orthorhombic ordered ScAl0.5Ga0.5 (Amm2)
functional: DFT (LDA)
calculated energy band gap: 0.00 eV

MgLi5 (P-62m)
functional: SevenNet-0 (machine-learned potential)
ΔEf: -0.02 eV per atom